{"compound": "ordered InCl0.6I0.4(010) surface", "space_group": "C2/m", "system": "d_slab = 9.5 Å", "method": "HSE06", "E_surf [J/m2]": 0.06}
{"compound": "CaCdC2O6", "space_group": "R-3", "system": "Ag dopant on a Ca site (Ag_Ca), substituted fraction x = 1/4", "method": "r2SCAN+rVV10", "substitution energy E_sub [eV]": 7.98}
{"compound": "Sc2SiTe", "space_group": "R-3m", "method": "LDA", "theoretical energy band gap [eV]": 0.00}
{"compound": "WMo2S4Te2", "space_group": "Cm", "system": "two-dimensional (2D) nanosheet, 2-layer", "method": "SOGGA", "electron affinity χ [eV]": 3.79}
{"compound": "TaRh6Pt5 intermetallic", "space_group": "Cmmm", "method": "PBEsol", "remark": "without LO-TO splitting", "ω_max(Γ) [cm-1]": 218}
{"compound": "Sc2Ga3AlN6", "space_group": "C2/m", "system": "(100) surface, 13.6 Å film", "method": "r2SCAN+SOC", "theoretical min. direct gap [eV]": 1.390}
{"compound": "Ga4AlP4As", "space_group": "I-4", "method": "PBEsol", "theoretical largest spacing between adjacent energy levels near the Fermi level [eV]": 1.415, "theoretical ε(lowest unoccupied) − ε(highest occupied) [eV]": 1.415}
{"compound": "Ca2SnTe3", "space_group": "P-3m1", "method": "PBEsol", "volume per atom [Å3/atom]": 31.5}
{"compound": "ordered Zr0.75Ti0.25O2(010) surface", "space_group": "Cmmm", "system": "d_slab = 10.2 Å", "method": "HSE06", "theoretical energy band gap [eV]": 3.34}
{"compound": "CoPt2Pd", "space_group": "P4/mmm", "method": "EAM (force field)", "lowest zone-centre optic mode frequency (negative when imaginary) [cm-1]": 77.98}
{"compound": "zirconium aluminum sulfide (Zr3AlS)", "space_group": "Cmcm", "system": "neutral Al interstitial (Al_i), 30-atom supercell, referenced to the pure elements", "method": "r2SCAN", "formation enthalpy [eV]": 2.23}
{"compound": "Co2Cu5", "space_group": "R-3m", "system": "(11-20) surface, 6.2 Å film", "method": "PBEsol", "magnetization M [μ_B/atom]": 0.48}